Computed values

Compound, Symmetry, Case, Theory, Remark, Result
ordered InSe₀.₅S₀.₅, -, "two-dimensional crystal, bilayer, 180° twist, Se on top of In", r2SCAN+D4, doubtful, conduction band minimum below the vacuum level 4.63 eV
monoclinic PdRuNi₂Ge₂Si₂, Pm, "(1,1) superlattice", r2SCAN+rVV10, -, formation energy per atom -0.43 eV/atom